{"compound": "ordered CdS0.6Te0.4", "space_group": "I-4m2", "system": "-0.75% [001] uniaxial strain", "method": "GGA-PBEsol", "remark": "without LO-TO splitting", "highest-frequency Γ mode without LO–TO splitting [cm-1]": 268}
{"compound": "PdNi3Si4", "space_group": "Amm2", "method": "r²SCAN", "cell length a [Å]": 3.301, "unit-cell parameter b [Å]": 6.153, "lattice constant c [Å]": 9.511, "mass per unit volume [g/cm^3]": 6.789, "mean distance to the closest neighbouring atom [Å]": 2.336, "shortest Si nearest-neighbour distance [Å]": 2.326}
{"compound": "MoSi2-type Au2Al", "space_group": "I4/mmm", "method": "TPSS", "density of states within about 0.2 eV of the Fermi energy [states/eV per atom]": 0.234, "average electron speed at the Fermi level [10⁵ m/s]": 11.70}
{"compound": "Ag2H6N2IBr", "space_group": "Pm", "method": "GGA-PBEsol", "formation energy per atom [eV/atom]": -0.4}
{"compound": "Al3Co6CrV2", "space_group": "Immm", "method": "PET-OMat-S (machine-learned potential)", "modulus of rigidity (Hill average) [GPa]": 109.2, "Young's modulus E in the Hill approximation [GPa]": 275.3, "largest normal-mode wavenumber at the simulation cell's Brillouin-zone center [cm-1]": 380.8, "ΔE_mix vs. Fm-3m CrCo2Al and Fm-3m VCo2Al [meV atom⁻¹]": -9.793, "Poisson's ratio (Hill)": 0.261, "longitudinal sound velocity vl (polycrystalline) [km s⁻¹]": 6.991}
{"compound": "Sr4Po3S", "space_group": "Pm-3m", "method": "PBEsol+SOC", "formation energy per atom [eV/atom]": -1.5}
{"compound": "W2Nb", "space_group": "Fd-3m", "method": "HSE06", "density of states within about 0.2 eV of the Fermi energy [states/eV per atom]": 0.662}
{"compound": "PtTa", "space_group": "P4/mmm", "method": "r²SCAN", "bulk resistivity × MFP, basal plane [10⁻¹⁶ Ω m²]": 8.429, "c-axis resistivity–mean free path product [10⁻¹⁶ Ω m²]": 9.916}